First-principles data

Task: estimate the PBEsol+D3 result for Cl$_6$Na$_2$SnSr in R3 (remark: doubtful: it relaxed to a cell whose proportions differ from the given one's by over 8%).
Answer: C$_{13}$ 18.03 GPa, C$_{33}$ 20.51 GPa, C$_{44}$ 7.37 GPa, Poisson's ratio from the Hill-averaged bulk and shear moduli 0.367, isotropic aggregate V$_P$ 3.279 km s⁻¹ and polycrystalline transverse sound velocity 1.503 km s⁻¹

Task: estimate the r2SCAN0 result for Na3Ag3Sb2 in R-3m (+1% uniaxial strain along [0001]).
Answer: V/N 26 Å3/atom

Q: What does OFR2 give for monoclinic Ta2NbGeSi5 in C2?
A: The average DOS within approximately ±0.2 eV of the Fermi level is 0.358 states/eV per atom.

Q: What does DFT (r2SCAN) give for AlCu$_2$GaI$_8$ in C2?
A: The maximum zone-centre phonon frequency ω$_{max}$ of the modelled cell is 332.0 cm^-1 and the energy of mixing ΔE$_{mix}$ (reference states: CuGaI$_4$ and CuAlI$_4$, both in space group I$\bar{4}$) is -0.066 meV/atom.

Task: estimate the HSE06+D3(BJ) result for CrIrTe in Cmcm.
Answer: enthalpy of formation 0.1 eV per atom

Task: estimate the hybrid DFT (HSE06) result for AgGa$_2$Y$_3$ in P4/mmm.
Answer: lowest zone-center optical phonon frequency (negative if imaginary) 73.87 cm^-1

Q: What does r2SCAN+D3(BJ)-ATM give for Ba$_4$GeS$_7$SeSn in P1 (remark: doubtful: it includes the strain energy of another functional's geometry)?
A: The enthalpy of formation is -1.7 eV per atom.

Task: estimate the DFT (r2SCAN) result for Pb$_2$Si in I$\bar{4}$m2.
Answer: ρ 7.258 g/cm³, mean nearest-neighbour (NN) spacing 2.761 Å, lattice parameter a 4.516 Å, lattice parameter c 19.85 Å and average of the 4 shortest interatomic distances from the Si site 2.724 Å

Q: What does DFT (r2SCAN) give for ClHfS$_2$Tl in P2$_1$/m (uniaxial strain ε = +3% along [010])?
A: The V/N is 27 Å3/atom.

Task: estimate the SG4 result for Zn2SSe in I-42d.
Answer: calculated E$_g$ 1.6 eV

Task: estimate the PET-OMAD-S (machine-learned potential) result for Ge$_4$MnTi$_7$ in C2/m (+1.6% equibiaxial strain in (001)).
Answer: lowest zone-center optical phonon frequency (negative if imaginary) 31.21 cm^-1

Q: What does MACE-MPA-0 (machine-learned potential) give for Cl$_6$GeRbSc in P312 (ε$_{biax}$ = -2.25% in the (10$\bar{1}$0) plane, all other strains zero) (remark: without LO-TO splitting)?
A: The ω$_{max}$(Γ) is 289 cm^-1.